Within mBJ, trigonal YGaN2 (P3m1) (ε_biax = -2.25% in the (11-20) plane) is found to have an electron effective mass of 0.23 m_e.
cubic BN (F-43m) was studied in DFT (LDA), where its electron effective mass equals 0.38 m_e.
tetragonal GaAl2PAs2 (I-4m2) was studied in DFT-PBEsol (remark: doubtful), where its electron effective mass equals 0.33 m_e.
cubic Tl3TaO4 (I-43m) was studied in DFT-PBEsol, where its electron effective mass equals 0.44 m_e.
Within DFT-r2SCAN, tetragonal KNa2CuO2 (I4mm) (pressure: 12 GPa) (remark: doubtful) is found to have an electron effective mass of 0.89 m_e.
cubic BAs (ε_biax = +3% in the (001) plane) was studied in PBE+D3(BJ), where its electron effective mass equals 0.30 m_e.
CsNaS (P4/nmm) (at 1 GPa) was studied in DFT-PBEsol, where its electron effective mass equals 0.60 m_e.
Within PBEsol+D3, cubic K3AuO (Pm-3m) is found to have an electron effective mass of 0.31 m_e.